Computed values

polar orthorhombic (space group No. 29) HfO$_2$ co-substituted with La (6.25% of cation sites) and Al (6.25% of cation sites) plus compensating O-site vacancies (3.12% of O sites) (zero external stress, random alloy modelled by one Hf$_{28}$La$_2$Al$_2$O$_{62}$ SQS) was studied in DFT (LDA) (remark: not checked against measurements; the polar phase is strongly distorted), where its calculated band gap (counting any defect levels) equals 3.62 eV.
the gas-phase reaction GaF3 → GaF2 + F was studied in ωB97M-V//PBE0-D3(BJ) (remark: not checked against measurements), where its bond dissociation enthalpy at 298 K equals 494.5 kJ/mol, its Gibbs energy of reaction at 298 K and 1 bar equals 451 kJ/mol, its Gibbs energy of reaction at 500 K and 1 bar equals 422 kJ/mol and its Gibbs energy of reaction at 700 K and 1 bar equals 392 kJ/mol.
loss of the CH$_3$C(CH)C(CH$_2$)CH$_3$ ligand from Ru(CH$_3$C(CH)C(CH$_2$)CH$_3$)* to the Ru(10$\bar{1}$1) surface, leaving Ru* was studied in r2SCAN+rVV10//rev-vdW-DF2 (remark: the same calculation in rev-vdW-DF2 missed its lab check), where its activation barrier from the adsorbed reactant equals 0.41 eV.
P21/c ZrO$_2$ with 6.25% of the cations replaced by Y and 6.25% by Ta (+2% biaxial strain relative to the polar phase's (001) plane, lowest-energy orientation for this phase, one Zr$_{28}$Y$_2$Ta$_2$O$_{64}$ SQS cell) was studied in DFT-PBEsol (remark: not checked against measurements), where its mean static permittivity (at fixed strain) equals 20.8, its static permittivity normal to the film (at fixed strain, with its long axis in the film's plane and its twofold axis in the film's plane) equals 23.8, its mean optical permittivity equals 5.27, its lowest principal static permittivity (at fixed strain) equals 17.4, its middle principal static permittivity (at fixed strain) equals 21.3 and its highest principal static permittivity (at fixed strain) equals 23.8.
the perovskite compound BaTiO$_3$ (biaxially strained (111) film, ε = -2%, space group R3m, pseudo-cubic frame with a ≤ b ≤ c) was studied in r2SCAN+rVV10 (remark: not checked against measurements), where its lattice constant a equals 3.965 Å, its lattice constant b equals 3.965 Å, its lattice constant c equals 3.965 Å, its volume per formula unit equals 62.29 Å³, its mean bond angle at the anions that join octahedra equals 173.4 degrees and its largest deviation of a cell angle from 90° equals 1.1 degrees.
Within scalar-relativistic PBE0, a two-atom system of uncharged B and Cr in free space (lowest state found, E(AB) − E(A) − E(B)) (remark: not checked against measurements) is found to have an interaction energy (0.1 Å apart) of 8766.8 eV, an interaction energy (0.125 Å apart) of 6148.2 eV, an interaction energy (0.15 Å apart) of 4524.2 eV, an interaction energy (0.2 Å apart) of 2649.2 eV, an interaction energy (0.25 Å apart) of 1650.6 eV and an interaction energy (0.3 Å apart) of 1081.6 eV.
Within transition-state theory on r2SCAN+rVV10, the reaction O-H* + Si2H6 → O-SiH2(SiH3)* + H2 on methylated a-SiO$_2$ representing SiOCH, with surface densities of 2.8 nm⁻² for Si-CH$_3$ and 1.4 nm⁻² for OH (10 Pa gas pressure, 1.45 nm² cell) (remark: this method missed its lab check on sticking probabilities; one patch of a glass that a learned potential made; the slab may have a lower form) is found to have a log10 of the net rate per site in s⁻¹, ignoring competing reactions (150 °C) of -13.3, a log10 of the net rate per site in s⁻¹, ignoring competing reactions (250 °C) of -10.7, a log10 of the net rate per site in s⁻¹, ignoring competing reactions (350 °C) of -8.9 and a log10 of the net rate per site in s⁻¹, ignoring competing reactions (450 °C) of -7.6.
Within rev-vdW-DF2, the reaction Ta(CH3)3Cl2* + AlI3* → Ta(CH3)3Cl* + AlClI3* on Al-terminated Al3Ta(110) (remark: this method missed its lab check; an adsorbed state has a lower form, perhaps behind a barrier; no saddle was found on the path; further bonds break past the saddle) is found to have an energy of the proposed path's top above the separately adsorbed reactants of 0.69 eV.
Within HSE06 ΔSCF on r2SCAN+rVV10 geometries, a C atom (bonded to O and Mo, and to O of the surface) of intact adsorbed Mo(CO)6 on pristine monoclinic ZrO$_2$($\bar{1}$11) (surface coverage 0.75 nm⁻²) (remark: not checked against measurements) is found to have a core-level C 1s binding-energy shift (relative to C bonded to O and Mo in gaseous hexacarbonylmolybdenum) of -1.48 eV.
the elementary step *MoBr$_4$ + *AlH$_2$ → *AlH$_2$Br + *MoBr$_3$ on the Mo(110) surface was studied in optB88-vdW//rev-vdW-DF2 (remark: the same calculation in rev-vdW-DF2 missed its lab check; the barrier may be far too high, as the path may not begin at the reactant's lowest pose; only an estimate, as no saddle converged; a reactant or product has no intact minimum), where its activation barrier from the separately adsorbed reactants equals 0.37 eV.
Within r2SCAN+rVV10, tetragonal (P42/nmc) Hf$_{0.5}$Zr$_{0.5}$O$_2$ doped with Y on 6.25% of the cation sites, with compensating vacancies on 1.56% and uncompensated vacancies on 3.12% of the O sites (zero external stress, random alloy modelled by one Hf$_{15}$Zr$_{15}$Y$_2$O$_{61}$ SQS) (remark: not checked against measurements) is found to have a Hill bulk modulus of 188 GPa and a Hill shear modulus of 64 GPa.
Within ωB97M-V//PBE0-D3(BJ), the gas-phase reaction BiH3 + NH3 → BiH2(NH2) + H2 (remark: not checked against measurements) is found to have a reaction enthalpy at 298 K of 47.1 kJ/mol, a Gibbs energy of reaction at 298 K and 1 bar of 50 kJ/mol, a Gibbs energy of reaction at 500 K and 1 bar of 50 kJ/mol and a Gibbs energy of reaction at 700 K and 1 bar of 50 kJ/mol.